{"formula": "am-InGaZnO4", "case": "O atom (bonded to 1 In and 2 Ga; 3.50 Å from the defect) at interstitial H (charge +1; as a hydroxyl; nearest metals Ga at 2.4 Å, Zn at 2.6 Å, Ga at 2.6 Å, Ga at 3.1 Å and Zn at 3.1 Å)", "xc": "r2SCAN meta-GGA", "remark": "such values missed their lab check; a learned potential made the glass", "oxygen-17 quadrupolar coupling C_Q [MHz]": 5.27, "EFG asymmetry parameter η": 0.80}
{"formula": "α-cristobalite SiO2(101) with 4.9 single silanols per nm²", "case": "O atom (in Cl2HHfO2; bonded to O and Hf; accepting an H bond from O) of the adsorbed product of the step O-HfCl3* + H2O2 → O-HfCl2(OOH)* + HCl (earlier: HfCl4 binds at O-H and loses Cl as HCl), coverage 0.61 per nm²", "xc": "HSE06 ΔSCF on r2SCAN+rVV10 geometries", "remark": "its lab check passed, but had no case like this; the product may have lower forms; less sure, as electrons probably drifted into a level that the hole pulls down", "O 1s XPS peak position on a binding-energy scale zeroed at the adsorbate-free surface's vacuum level and calibrated with one measured line [eV]": 539.27, "oxygen 1s core-electron binding energy shift (ΔCEBE) from the same level in the substrate [eV]": 1.32}
{"formula": "p(2×2) asymmetric-dimer reconstruction of clean Si(100)", "case": "C atom (bonded to 2 H, O and C; C-O 1.50 Å, C-C 1.50 Å) of intact adsorbed Si(OEt)4, adsorption density 0.85 nm⁻²", "xc": "r2SCAN ΔSCF on r2SCAN+rVV10 geometries", "remark": "its lab check passed, but had no case like this; at best metastable, as a reacted form is lower; less sure, as electrons probably drifted into a level that the hole pulls down", "C 1s XPS peak position on a binding-energy scale zeroed at the adsorbate-free surface's vacuum level and calibrated with one measured line [eV]": 292.01}
{"formula": "H-terminated Ru(0001) with one H atom in every fcc hollow", "case": "reaction SiMe3(NMe2) → C5H14NSi* + H* (by C-H scission; SiMe3(NMe2) = (dimethylamino)trimethylsilane), in-plane cell area 1.01 nm², pressure of the gas 10 Pa", "xc": "transition-state theory on r2SCAN+rVV10", "remark": "this method missed its lab check on sticking probabilities; a structure isn't fully relaxed; another reaction may be faster; assumes that the H is carried off; the saddle may be that of another motion", "common logarithm of the net per-site reaction rate in s⁻¹ at 150 °C, competition from other reactions ignored": -8.5, "common logarithm of the net per-site reaction rate in s⁻¹ at 250 °C, competition from other reactions ignored": -7.1, "common logarithm of the net per-site reaction rate in s⁻¹ at 350 °C, competition from other reactions ignored": -6.0, "common logarithm of the net per-site reaction rate in s⁻¹ at 450 °C, competition from other reactions ignored": -5.3}
{"formula": "monoclinic HfO2", "sg": "P2_1/c, No. 14", "case": "Ti in an interstitial position, charge +3, spin 1/2, about C1 symmetry, nucleus: Ti with 6 O at 1.89 to 2.67 Å and 2 Hf at 2.57 to 2.69 Å, part of the defect and with the most spin", "xc": "PBEsol on HSE06 geometries", "remark": "transition-metal guests' couplings missed their lab check; the orbital term is left out, and may be large", "dipolar hyperfine constant T for ⁴⁷Ti (A∥ = a_iso + 2T) [MHz]": 9.24}